## LaYPt$_2$ in #38, +0.8% biaxial strain in the (001) plane
HSE06 hybrid DFT results
volume: 23.9 Å^3/atom

## AuIn2Sn2Sb in R-3m
r2SCAN meta-GGA results
volume: 25.7 Å^3/atom